First-principles data

Task: estimate the hybrid DFT (HSE06) result for a Ge vacancy near the interface of SiO2 on Si0.5Ge0.5(001) strained to Si (6.4 Å into the Si0.5Ge0.5 from interface 1, at a site bonded to 2 Ge + 2 Si) (remark: one site in one model; a nearby site is lower; a lower state of another sort isn't counted; this method missed its lab check).
Answer: defect level above the Si0.5Ge0.5 VBM for a change of charge from -1 to -2 with atoms frozen in the initial-state geometry 0.70 eV, relaxation energy after the vertical transition from charge -1 to -2 0.20 eV, defect level above the Si0.5Ge0.5 VBM for a change of charge from -2 to -1 with atoms frozen in the initial-state geometry 0.31 eV, relaxation energy after the vertical transition from charge -2 to -1 0.18 eV and mass-weighted atomic displacement on charge capture or emission, ΔQ (-1/-2) 4.8 amu^½ Å